Calculated properties

[ωB97X-D3(BJ)] gaseous Pd(allyl)H⁻, doublet, anion of: (allyl)hydridopalladium: shortest Pd-C distance (center to ligand) = 2.151 Å, longest Pd-C distance (center to ligand) = 2.311 Å, Pd-H distance (center to ligand) = 1.658 Å, H-Pd-allyl angle = 149 degrees
[PBE0-D3(BJ)] gaseous PdCp(allyl): shortest Pd-C distance (centre to ligand) = 2.066 Å, longest Pd-C distance (centre to ligand) = 2.414 Å, intrinsic atomic orbital charge on the central Pd = 0.72 e, Bader charge on the central Pd = 0.37 e
[PBE0-D3(BJ)] gaseous Pd(MeCp)2 (remark: a ground state's spin is unsure): shortest Pd-C distance (centre to ligand) = 2.358 Å, longest Pd-C distance (centre to ligand) = 2.370 Å, intrinsic atomic orbital charge on the central Pd = 0.82 e, Bader charge on the central Pd = 0.50 e